First-principles data

| Crystal | Symmetry | Case | Method | Remark | Result |
|---|---|---|---|---|---|
| InGaZnO$_{4}$ in a low-density amorphous state at 5.53 g/cm³ | - | Ga atom (bonded to 4 O; 3.14 Å from the defect) at an O vacancy with one H 2.2 Å away (charge -1; as H on metal; the missing O was bonded to 2 In and 1 Ga; the metals nearest to the vacant site are In at 1.4 Å, In at 1.9 Å, Ga at 2.9 Å, Zn at 3.0 Å and Ga at 3.1 Å) | DFT (r2SCAN) | not checked against measurements; a learned potential made the glass; it may ionize in a larger cell; metals trap two of the electrons, and in HSE06 such forms are almost never as stable as charge +1; without the cell's charged background, about 0.2 eV higher per unit of positive charge; with the core hole its sign may differ | Ga 1s binding energy shift in the initial-state approximation, relative to the Ga mean in the pristine film -0.18 eV; initial-state contribution to the Ga 1s binding energy shift, referenced to the same atom with no defect present -0.13 eV |
| m-HfO$_{2}$ | - | nearest-neighbor $\mathrm{Nb_{Hf}}$–$\mathrm{C_{O}}$ pair, charge +2, spin 1/2, on the O site with 3 Hf at a mean 2.08 Å, about C1 symmetry, nucleus: Hf with 7 O at 2.04 to 2.29 Å, 3.06 Å from the atom with the most spin | hybrid DFT (HSE06) | - | site spin magnetisation (Voronoi-cell integration) 0.006 electrons; integrated d spin density inside the atomic PAW sphere 0.004 electrons |
| Cl-terminated Ge(001)-(2×1) | - | reaction GeCl2(g) + Cl* → GeCl3* (insertion in a surface bond) at a surface Ge atom, 2.56 nm² slab cell | transition-state theory on ωB97M-V//r2SCAN+rVV10 | not checked against measurements | common logarithm of the barrier-crossing frequency per free site, in s⁻¹, from the gas at 1 Torr and 300 °C -3.2; common logarithm of the barrier-crossing frequency per free site, in s⁻¹, from the gas at 1 Torr and 400 °C -2.6; common logarithm of the barrier-crossing frequency per free site, in s⁻¹, from the gas at 1 Torr and 500 °C -2.1; log10(k/s⁻¹) from the adsorbed state at 300 °C 5.3; log10(k/s⁻¹) from the adsorbed state at 400 °C 6.3; log10(k/s⁻¹) from the adsorbed state at 500 °C 7.0 |
| O vacancy near the interface of ZrO$_{2}$ on SiO$_{2}$ on Si(001) | - | 2.8 Å into amorphous ZrO$_{2}$ from interface 3 (the second SiO$_{2}$/ZrO$_{2}$ interface), site bonded to 4 Zr | TASK | one site in one model; a metastable level in HSE06; the glass itself may hold the carrier; the defect moves or rebonds away from this site; a lower structure may be missing; the same calculation in HSE06 missed its lab check | thermodynamic transition level ε(+2/+1) relative to the Si valence band maximum 0.86 eV |
| amorphous Ga-Zn oxide (Ga:Zn = 1:5) | - | O atom (bonded to 4 Zn at 1.91 to 2.05 Å), defect-free, quenched sample 7 | HSE06 on r2SCAN geometries | such values missed their lab check; a learned potential made the glass | ¹⁷O C_Q -2.18 MHz |
| bixbyite In$_{2}$O$_{3}$ | Ia$\bar{3}$ | nearest-neighbor $\mathrm{Ti_{In}}$–$\mathrm{C_{O}}$ pair, charge +2, spin 1/2, on the In site with 6 O at a mean 2.19 Å, about C1 symmetry, nucleus: C with 1 O at 1.37 Å, 1 Ti at 1.99 Å and 2 In at 2.40 to 2.46 Å, part of the defect and with the most spin | r2SCAN on HSE06 geometries | in a test radical the isotropic part was over 25% off the all-electron value | ¹³C Fermi contact term a 93.3 MHz; ¹³C anisotropic hyperfine parameter b (A∥ = a + 2b) 50.1 MHz |
| amorphous gallium-zinc oxide (2:1 Ga:Zn) | - | O atom (bonded to 2 Ga and 1 Zn; to 2 Ga and 2 Zn without the defect; 2.83 Å from the defect) at an O vacancy (charge 0; the missing O was bonded to 2 Ga and 2 Zn; nearest metals Zn at 2.1 Å, Ga at 2.2 Å, Ga at 2.2 Å, Zn at 2.3 Å and Ga at 3.5 Å) | LAK on r2SCAN geometries | such values missed their lab check; a learned potential made the glass | ¹⁷O C_Q 4.25 MHz |
| Zn-containing symmetric tilt CSL boundary Σ13 (431)[$\bar{1}$11] in fcc-Cu | - | solute concentration per unit boundary area: 1.02 nm⁻² | RPBE | the same calculation in r2SCAN missed its lab check | lowest segregation energy E$_{seg}$,min with respect to the most stable solute site in bulk Cu (negative if bound) -0.18 eV |